## WRuB4 [P-6m2]
r2SCAN meta-GGA results
permittivity at 633 nm (ε1): 7.2
permittivity at 633 nm (ε2): 13

## In2Cs3Br7 [I4/mmm]
r2SCAN+rVV10 results
daylight through a 10 nm film: 99 %
width of hyperbolic range: 0.34 eV
mean interband ε2 from 800 to 2500 nm: 1.9

## AlBa2Se4 [P2_1/m]
r2SCAN+rVV10 results
mean Bader charge (Ba): 1.46 e
mean Bader charge (Al): 2.20 e
mean Bader charge (Se): -1.28 e

## Ag4SnP10 [R3m]
r2SCAN meta-GGA results
permittivity at 633 nm (ε1): 14
permittivity at 633 nm (ε2): 6.5

## Fe2RhCu [Cmmm]
r2SCAN meta-GGA results
interband ε2 (3 eV): 15
interband ε2 (5 eV): 7.0

## GaRhCoY2 [Imm2]
r2SCAN meta-GGA results
mean Bader basin volume (Y): 15.9 Å³
mean Bader basin volume (Co): 19.1 Å³
mean Bader basin volume (Rh): 24.7 Å³
mean Bader basin volume (Ga): 20.8 Å³

## SnAuSm [P6_3mc], 119Sn Mössbauer parameters
r2SCAN meta-GGA results
isomer shift against CaSnO3 or SnO2 (Sn): 1.75 mm/s
quadrupole splitting (Sn): -0.71 mm/s
field gradient Vzz (Sn): 8.54 ×10²¹ V/m²
field gradient's asymmetry (Sn): 0.00

## GaPd6Sr2Si [C2/m]
r2SCAN meta-GGA results
mean Bader basin volume (Sr): 19.3 Å³
mean Bader basin volume (Pd): 22.8 Å³
mean Bader basin volume (Ga): 16.1 Å³
mean Bader basin volume (Si): 12.8 Å³

## PaO5As [C2/c]
HSE06 hybrid DFT results
calculated least direct gap: 5.10 eV
calculated band gap with spin-orbit coupling: 4.78 eV
calculated least direct gap with spin-orbit coupling: 4.78 eV

## NiThAs [I4_1md]
r2SCAN meta-GGA results
wavelength (dip in reflectance): 740 nm
reflectance (dip in reflectance): 44 %

## Y8CN3S4 [R-3m]
r2SCAN meta-GGA results
resistivity times mean free path along worst axis: 24.4 ×10⁻¹⁶ Ω m²

## ScRh6Sb4 [P-6m2]
r2SCAN meta-GGA results
colour CIELAB (L*): 76
colour CIELAB (a*): -1
colour CIELAB (b*): 2
colour CIELAB (C*): 2